When tetragonal FePdAs (#129) (cell parameters taken from FePdP) is calculated with rVV10, the net spin moment is 0.3 μ_B/atom.
When cubic ordered Sr0.5Ca0.5Y2O4 (#216) is calculated with MS2 (remark: doubtful: it includes the strain energy of another functional's geometry), the formation enthalpy is -3.4 eV per atom.
We ran DFT-PBEsol on tetragonal Li2RaSiSe4 (#121) (cell parameters taken from Li2RaGeSe4) and found that its Voigt–Reuss–Hill shear modulus is 17.08 GPa, its aggregate Young's modulus Y (VRH) is 43.78 GPa, its elastic tensor component C11 is 57.60 GPa, its elastic tensor component C12 is 27.90 GPa and its elastic tensor component C13 is 21.97 GPa.
When rhombohedral Sc2AsTe (#166) is calculated with DFT-HSE06, the theoretical band-gap energy is 0.0 eV.